Simulation summary

Hf5Ru6In (space group Immm) by r²SCAN -> C11 341 GPa, C12 123 GPa, C13 159 GPa, C22 378 GPa, C23 124 GPa, C33 341 GPa
cubic HOY (space group #216) by r²SCAN -> Eg (r2SCAN, no SOC) 4.16 eV [experiment: HOY (fcc): optical gap 3.6 eV (film, direct allowed transitions, approximate value)]